Q: What does GGA-PBE give for CaPd₂P₂ in I4/mmm, No. 139?
A: The density of electronic states g(E) within roughly 0.2 eV on either side of the Fermi level is 0.351 states/eV per atom.

Q: What does r²SCAN give for the (110) Ti₄AgCu surface in P4/mmm, No. 123 (t_film = 6.2 Å)?
A: The density of electronic states g(E) within roughly 0.2 eV on either side of the Fermi level is 1.600 states/eV per atom.

Task: estimate the DFT-LDA result for alpha-Fe.
Answer: density of electronic states g(E) within roughly 0.2 eV on either side of the Fermi level 0.917 states/eV per atom, average vF 4.127 10⁵ m/s, spin polarization P close to the Fermi level 44.29 % and maximum spin magnetic moment on a single atom 2.226 μB
Experiment gives Fe (Im-3m) an ordered moment of 2.2 μB (bcc, for Fe, 0 K, neutron diffraction).

Q: What does PBE+D3(BJ) give for the (11-20) surface of BaSi2 in P6/mmm (16.4 Å film) (remark: doubtful)?
A: The density of electronic states g(E) within roughly 0.2 eV on either side of the Fermi level is 0.373 states/eV per atom.

Task: estimate the DFT-LDA result for the (11-20) Si₃C surface in R3m, No. 160 (t_film = 9.9 Å).
Answer: density of electronic states g(E) within roughly 0.2 eV on either side of the Fermi level 0.301 states/eV per atom

Task: estimate the r²SCAN+rVV10 result for the (001) Ni₃Ga₄ surface in C2/m, No. 12 (t_film = 4.6 Å).
Answer: density of electronic states g(E) within roughly 0.2 eV on either side of the Fermi level 0.545 states/eV per atom

Q: What does GGA-PBE give for the (110) surface of CoNiB2 in Amm2 (5.2 Å film)?
A: The density of electronic states g(E) within roughly 0.2 eV on either side of the Fermi level is 0.455 states/eV per atom.

Q: What does r²SCAN+SOC give for the (100) W₃GeSi₅ surface in Fmm2, No. 42 (t_film = 9.1 Å)?
A: The density of electronic states g(E) within roughly 0.2 eV on either side of the Fermi level is 0.462 states/eV per atom.

Q: What does AM05 give for the (0001) TaGe₂ surface in P6₂22, No. 180 (t_film = 9.0 Å)?
A: The density of electronic states g(E) within roughly 0.2 eV on either side of the Fermi level is 0.826 states/eV per atom.

Q: What does GGA-PBEsol give for CuSn4 in Ccce?
A: The density of electronic states g(E) within roughly 0.2 eV on either side of the Fermi level is 0.431 states/eV per atom.

Q: What does GGA-PBE give for LaFe₂Si₂ in I4/mmm, No. 139?
A: The density of electronic states g(E) within roughly 0.2 eV on either side of the Fermi level is 0.687 states/eV per atom.

Task: estimate the r²SCAN result for CsCl-type LiAg in Pm-3m.
Answer: density of electronic states g(E) within roughly 0.2 eV on either side of the Fermi level 0.275 states/eV per atom and average vF 9.391 10⁵ m/s

Q: What does r²SCAN give for the (100) Mo₃B₂ surface in P4/mbm, No. 127 (t_film = 6.0 Å)?
A: The density of electronic states g(E) within roughly 0.2 eV on either side of the Fermi level is 0.434 states/eV per atom.

Q: What does GGA-PBEsol give for the (11-20) LiPt surface in P-6m2, No. 187 (t_film = 8.3 Å)?
A: The density of electronic states g(E) within roughly 0.2 eV on either side of the Fermi level is 0.536 states/eV per atom.

Task: estimate the r²SCAN+rVV10 result for the (001) MoO₂ surface in Fd-3m, No. 227 (t_film = 6.1 Å).
Answer: density of electronic states g(E) within roughly 0.2 eV on either side of the Fermi level 0.350 states/eV per atom

Task: estimate the GGA-PBE result for α-Ti.
Answer: density of electronic states g(E) within roughly 0.2 eV on either side of the Fermi level 1.044 states/eV per atom and average vF 2.798 10⁵ m/s

Task: estimate the GGA-PBE result for the (100) W₅Mo₂ surface in Fmmm, No. 69 (t_film = 6.4 Å) (remark: doubtful).
Answer: density of electronic states g(E) within roughly 0.2 eV on either side of the Fermi level 0.848 states/eV per atom

Q: What does DFT-LDA give for the (001) C54 TiSi₂ surface in Fddd, No. 70 (t_film = 10.7 Å)?
A: The density of electronic states g(E) within roughly 0.2 eV on either side of the Fermi level is 0.545 states/eV per atom.

Q: What does GGA-PBEsol give for Zr₂N in P4₂/mnm, No. 136?
A: The density of electronic states g(E) within roughly 0.2 eV on either side of the Fermi level is 0.512 states/eV per atom.

Q: What does DFT-LDA give for 3R-TaS₂ in R3m, No. 160?
A: The density of electronic states g(E) within roughly 0.2 eV on either side of the Fermi level is 0.744 states/eV per atom and the average vF is 2.777 10⁵ m/s.

Task: estimate the r²SCAN result for the (100) surface of W2MoSi6 in C2/m (15.6 Å film).
Answer: density of electronic states g(E) within roughly 0.2 eV on either side of the Fermi level 0.235 states/eV per atom

Q: What does GGA-PBE give for the (111) L12 TiZn₃ surface in Pm-3m, No. 221 (t_film = 4.5 Å) (remark: doubtful)?
A: The density of electronic states g(E) within roughly 0.2 eV on either side of the Fermi level is 0.646 states/eV per atom.

Task: estimate the GGA-PBE result for the (110) PbGe surface in F-43m, No. 216 (t_film = 18.2 Å).
Answer: density of electronic states g(E) within roughly 0.2 eV on either side of the Fermi level 0.240 states/eV per atom

Task: estimate the rev-vdW-DF2 result for the (001) Hf₂TaC₃ surface in Immm, No. 71 (t_film = 14.5 Å).
Answer: density of electronic states g(E) within roughly 0.2 eV on either side of the Fermi level 0.327 states/eV per atom